First-principles data

Task: estimate the optB88-vdW result for Zr2TiNb3 (P-6m2) (remark: doubtful: it includes the strain energy of another functional's geometry).
Answer: E_mix (ref. ZrTi2 and ZrNb2, both P-6m2) 12.60 meV atom⁻¹